Calculated properties

Within r²SCAN+U+rVV10, CdI2-type TiCl2 is found to have an electron band mass of 6.10 m0.